Computed values

Sc5CuSe2S6 [R3m] by LDA (remark: doubtful: it includes the strain energy of another functional's geometry) → energy of mixing from Sc5CuS8 and Sc5CuSe8 in the F-43m structure 2.113 meV/atom